Calculated properties

- Sc₃SnC₂ (space group P6₃/mmc): DFT-r2SCAN formation energy -0.71 eV per atom
- In₃BP₄ (space group Amm2): DFT-HSE06 formation energy -0.05 eV per atom
- Hf₂AlN (space group R3̄m): mBEEF (remark: doubtful: it includes the strain energy of another functional's geometry) formation energy -1.09 eV per atom
- SrCaNI (space group P3̄m1), P3m1 atomic arrangement with 50% mixed pairs: PET-OMat-S (machine-learned potential) formation energy -1.20 eV per atom
- V4CdO10 (space group Amm2): DFT-HSE06 formation energy -2.31 eV per atom
- ZnFe₃S₄ (space group P4̄3m): OFR2 (remark: not the ground state; doubtful) formation energy -0.18 eV per atom
- Au₃BiO₆ (space group Cmmm): SevenNet-l3i5 (machine-learned potential) formation energy -0.27 eV per atom
- NiInGaTe4 (space group I-4): DFT-PBEsol formation energy -0.17 eV per atom
- HgIrLi₂ (space group I4/mmm): DFT-r2SCAN formation energy -0.13 eV per atom
- Pb₂CuO₂Cl₂ (space group I4/mmm): DFT (LDA) formation energy -1.29 eV per atom
- Pt₃BiSb₂ (space group Cmcm): DFT-r2SCAN formation energy -0.38 eV per atom
- NbCo3Si2 (space group P4/mmm): DFT-r2SCAN (remark: doubtful: it includes the strain energy of another functional's geometry) formation energy -0.38 eV per atom